Computed values

the study of adsorption in HSE06 (starting from r²SCAN+rVV10's structures) gives the (110) surface of anti-Ruddlesden-Popper Ca4Sb2O (I4/mmm) (slab: large) (remark: at this coverage) an adsorption energy of H by HSE06 of 0.70 eV.